DFT results

Formula & Case & Method & Remark & Film energy relative to the polar orthorhombic phase (Pca2_1) film [meV per formula unit] \\
\hline
P42/nmc tetragonal HfO₂, Ba on 6.25% of cation sites, compensating O vacancies on 3.12% of O sites & Hf₃₀Ba₂O₆₂ SQS supercell, one configuration, matched to the polar phase's (001) plane at -2% biaxial strain, own lowest-energy orientation & HSE06 on r²SCAN+rVV10 geometries & the same calculation in r2SCAN+rVV10 missed its lab check; the tetragonal cell is distorted, and is tetragonal only on average & -3.1 \\